Relaxed structures from a DFT study of Hf on Y's site next to Hf on Y's site in Y2O3 (Ia-3); on the Y site with 6 O at a mean 2.28 Å and the Y site with 6 O at a mean 2.28 Å

They can include metastable forms, forms that only their symmetry keeps from distorting, and reference structures, such as a clean host or a free molecule. Many lattices were held, and may come from another functional. Learned potentials proposed many of the starting structures, and made any amorphous part.

A supercell with the defect (2 Hf, 96 O and 62 Y atoms, charge -1, net moment 1 μB), relaxed in HSE06:
160
Lattice="0 -10.6089 -10.6089 -10.6089 10.6089 0 10.6089 0 -10.6089" pbc="T T T"
O 6.8 -6.684 -20.178
O 9.559 -9.112 -19.832
O 1.382 -1.04 -19.759
Y 7.606 -5.306 -18.57
Y -2.315 -0.009 -18.562
Y 5.293 -2.643 -18.232
Y 0 2.642 -18.212
O 9.237 -6.357 -17.41
O 3.934 -4.252 -17.408
O 1.374 1.039 -17.408
O 6.368 -6.794 -17.289
O 1.059 -3.83 -17.281
O -1.029 -1.487 -17.299
O 6.793 -3.917 -16.974
O 3.79 -1.366 -16.986
O -1.487 1.377 -16.953
Y 7.949 -7.627 -15.905
Y 5.321 -5.304 -15.912
Y 2.652 -2.994 -15.915
Y -2.624 -2.341 -15.918
Y 0.002 -0.008 -15.908
Y 5.294 -0.003 -15.92
Y 2.649 2.296 -15.911
Y 0.088 -5.404 -15.818
O 3.927 -6.706 -14.881
O 9.115 -3.93 -14.871
O 1.5 -1.367 -14.87
O -1.46 -3.96 -14.844
O -3.858 1.365 -14.846
O 4.257 -3.837 -14.539
O -4.158 -1.523 -14.532
O 6.318 -1.497 -14.541
O 1.044 1.492 -14.531
O -1.041 3.809 -14.532
O 6.706 -6.357 -14.402
O 1.402 -4.198 -14.389
O -1.355 -1.042 -14.421
O 3.919 1.028 -14.432
O 3.856 -9.57 -14.31
Y 5.306 -7.976 -13.595
Y 0.002 -2.653 -13.599
Y 2.947 -5.387 -13.322
Y -2.989 -0.007 -13.268
Y 2.303 -0.003 -13.257
Y 7.607 0 -13.254
Y -2.295 5.298 -13.264
Y -2.309 -5.322 -13.248
Y -5.424 -2.561 -13.014
Y 0.155 -7.932 -12.927
Y 5.283 -2.669 -12.918
Y 0.01 2.654 -12.911
O -3.917 -4.269 -12.1
O 6.684 -4.274 -12.105
O 3.92 -1.049 -12.104
O -6.76 -0.885 -12.05
O -1.372 1.051 -12.1
O 1.388 4.256 -12.096
O -1.036 -3.815 -11.968
O 1.045 -1.485 -11.981
O -4.233 1.515 -11.98
O 6.358 1.49 -11.988
O 4.265 3.815 -11.989
O -1.03 6.821 -11.984
O 4.15 -6.901 -11.9
O 1.481 -6.305 -11.882
O 3.811 -3.944 -11.658
O 6.787 -1.388 -11.654
O -3.873 -1.348 -11.655
O -1.428 -6.684 -11.639
O 1.497 1.382 -11.649
O -1.481 3.935 -11.647
O 1.473 -8.982 -11.339
Y 0.034 -10.543 -10.64
Hf 2.627 -7.529 -10.555
Y -5.293 -5.286 -10.63
Y -0.015 -5.279 -10.573
Y 5.296 -5.291 -10.622
Y -2.691 -2.985 -10.634
Y -7.957 -2.263 -10.625
Y 2.653 -2.313 -10.607
Y 0.001 -0.003 -10.604
Y 5.302 0 -10.603
Y -5.319 0.06 -10.627
Y -2.641 2.317 -10.609
Y 7.978 2.312 -10.623
Y 2.663 3.004 -10.603
Y 0.019 5.314 -10.615
Y -2.648 7.617 -10.609
O -1.506 -1.368 -9.577
O 3.817 1.384 -9.55
O -6.869 1.518 -9.608
O -3.827 3.932 -9.576
O 1.495 6.709 -9.579
O -1.474 9.237 -9.576
O 1.486 -3.912 -9.53
O 4.267 -1.495 -9.256
O 1.153 -6.835 -9.221
O -4.272 -3.804 -9.234
O -6.351 -1.435 -9.242
O -1.053 1.493 -9.231
O 1.041 3.821 -9.246
O -6.74 4.26 -9.172
O -4.257 6.776 -9.246
O -1.392 -4.245 -9.104
O 1.372 -1.032 -9.115
O 6.684 1.044 -9.117
O -3.954 1.07 -9.113
O 3.933 4.259 -9.119
O -1.37 6.352 -9.123
Y -0.002 -2.64 -8.28
Y 5.295 2.637 -8.269
Y -5.309 2.679 -8.315
Y 0.009 7.956 -8.3
Y -7.624 0.028 -7.976
Y -2.322 0.002 -7.965
Y -2.968 5.294 -7.95
Y 2.312 5.309 -7.96
Y 2.307 -5.254 -7.901
Y 2.987 0.018 -7.932
Y 0.007 2.652 -7.613
Y -5.296 7.95 -7.629
O -3.944 -1.042 -6.803
O -1.355 4.245 -6.773
O -6.653 6.331 -6.788
O -3.925 9.53 -6.783
O 1.032 -3.811 -6.673
O -1.086 -1.485 -6.69
O 1.352 1.051 -6.743
O -6.358 1.495 -6.711
O -4.239 3.788 -6.71
O 4.235 1.479 -6.626
O 3.808 -1.41 -6.456
O -1.512 1.377 -6.364
O 1.524 3.905 -6.414
O -3.789 6.657 -6.365
O -9.119 3.922 -6.344
Y 0.021 -5.287 -5.308
Y -2.675 -2.307 -5.309
Y -0.053 0.003 -5.288
Y -2.646 2.986 -5.298
Y -5.284 5.262 -5.317
Y 2.577 2.341 -5.187
Y -7.83 7.677 -5.169
Y -5.404 10.496 -5.225
O 1.361 -1.423 -4.339
O -3.827 1.361 -4.266
O -6.794 3.879 -4.266
O -1.083 3.746 -3.896
O -6.253 6.636 -3.913
O -1.432 -1.069 -3.813
O 1.123 1.213 -3.789
O -3.922 4.226 -3.812
O -9.212 6.346 -3.794
Y -0.02 -2.658 -3.024
Y -5.304 2.64 -3.003
Hf 2.511 -0.344 -2.929
Y -7.588 5.294 -2.653
O -1.351 1.042 -1.508
O -9.44 9.239 -1.536
O -6.801 6.727 -1.049
